Calculated properties

We ran r2SCAN+rVV10 on a surface Ti atom (bonded to 5 O, and to N of the adsorbate; 1.0 Å below the adsorbate-free surface's top heavy atom) beside the adsorbed product of the step Hf(NMe2)4 → Hf(NMe2)3* + NMe2* on bare rutile TiO2(110) (coverage 0.87 per nm²) (remark: the product may have lower forms) and found that its minimum Ti–O bond length is 1.95 Å, its d_max(Ti–O) is 2.30 Å and its Ti(surface)-N(adsorbate) bond distance is 1.89 Å.